With PBEsol, we obtain for the (101) PdS surface (P4₂/mmc, #131) (d_slab = 9.1 Å) an electron affinity of 5.20 eV.